1. In2O3 with an amorphous structure, O atom (neighbours In at 2.06 Å (which has 5 O), In at 2.07 Å (6 O), In at 2.12 Å (6 O)), defect-free, quenched sample 4, 1 eV broadening, energy scale calibrated to ZnO's measured peak: r2SCAN with a full core hole (remark: such values missed their lab check; a learned potential made the glass) leading-edge position of the O K-edge XAS at σ_abs = 0.25 Mb 531.36 eV, centroid energy of the O K-edge absorption spectrum between 528 and 548 eV 538.14 eV, location of the 1st of 3 maxima in the O K-edge absorption cross-section 533.4 eV, energy position of oxygen K-edge XANES peak 2 of 3 538.1 eV, energy of the 3rd of 3 peaks in the O K-edge XAS spectrum 545.1 eV
2. methylated silica glass (SiCOH) with three Si atoms per methyl group (simulation cell Si30C10O55H30), one CH4 molecule, at one cell's bottleneck, centred 1.53 Å from the nearest atom of the undisturbed glass, closest contact H to H 2.12 Å: r2SCAN+rVV10 (remark: not checked against measurements; the glass is a bond-switching model; a lower path may be missing) bottleneck energy of the easiest permeation path through the glass, relative to the permeant in vacuum 0.65 eV, Ea for diffusion (highest transition state on the easiest route through the glass vs. the most stable site) 0.94 eV, ZPE correction to the permeation barrier 0.09 eV